Simulation summary

When a surface O atom (bonded to 2 Si, and to Hf of the adsorbate; 0.5 Å below the adsorbate-free surface's top heavy atom) beside intact adsorbed Hf(OMe)4 on amorphous SiO2 bearing 4.1 fluorine atoms per square nanometer (adsorbed at a surface density of 0.69 × 10¹⁴ per cm²) is calculated with r2SCAN+rVV10 (remark: one small patch, and a learned potential made the glass; the surface is metastable, as it has a lower form; at best metastable, as a reacted form is lower), the shortest O–Si bond length is 1.61 angstrom, the length of the longest oxygen–silicon bond is 1.82 angstrom and the length of the O-Hf bond to the adsorbed species is 2.17 angstrom.